Simulation summary

formula  space group  system  theory  remark  surface energy σ [J/m²]
Mn3Ta  P3m1  (11-22) slab  r2SCAN  -  2.29
C49 hafnium disilicide  -  (131) slab  r2SCAN  -  1.60
Al4FePu  Pmma  (102) slab  r2SCAN  -  1.55
AlMg2Tm3  Cmmm  (100) slab  r2SCAN  -  1.10
tricopper germanide (Cu3Ge)  Pm-3m  (111) slab  r2SCAN  -  1.02
Zr5MnBa24O36  P-3  (11-20) slab  r2SCAN  -  0.65
CaTeO3  P21  (001) surface  r2SCAN  -  0.36
CuAg2AsO4  P1  (001) slab  r2SCAN  -  0.48
SnZn2Zr  P4/mmm  (111) slab  r2SCAN  -  1.08
ordered PbSe0.5S0.5  R-3m  (21-34) slab  r2SCAN+rVV10  -  0.43
Zr2As3Se  P4/nmm  (001) slab  r2SCAN  -  0.27
SnZnCu2SeS3  P1  (10-1) slab  r2SCAN  -  0.48
Ni2CoTa  Amm2  (122) slab  r2SCAN  -  2.76
gadolinium scandium oxide (GdScO3)  P63cm  (10-10) slab  r2SCAN  -  1.25
Al3CuEr3Si2  P-62m  (11-21) slab  LDA  -  1.51
BeZn7Ca8O16  Cm  (010) slab  r2SCAN  -  1.62
ordered ZrSb0.5P0.5  P63/mmc  (10-10) slab  r2SCAN  -  1.24
Ru2MgSb  Fm-3m  (111) slab  PBEsol  -  2.02
Sn3O4  P21/c  (100) surface  r2SCAN+rVV10  -  0.21
FeZnGe2O6  C2/c  (110) slab  r2SCAN  -  0.86
ordered Zr0.2Ti0.8Be  P4/mmm  (201) slab  r2SCAN+rVV10  -  2.84
La2IrCu3  R-3m  (01-15) surface  r2SCAN  -  0.98
Al2InAu6  I4/mmm  (110) slab  r2SCAN+rVV10  -  0.89
weberite cadmium pyroantimonate  -  (011) slab  r2SCAN  may be polar  1.57
AgTlS  Pnma  (210) slab  r2SCAN  -  0.29
Sn3AuBa  I4mm  (110) slab  LDA  -  0.71
NbInO3  P1  (001) slab  r2SCAN  -  0.56
PdLa2Ge  P21/m  (20-1) slab  r2SCAN  -  0.88
NbTi4C4  I4/m  (310) slab  r2SCAN  -  2.07
ZnRuTm  Pnma  (100) slab  r2SCAN  -  1.62
NdCoSi2  Cmcm  (061) surface, no spin  r2SCAN  -  1.56
LaRuSi3  I4mm  (112) surface  r2SCAN  -  1.37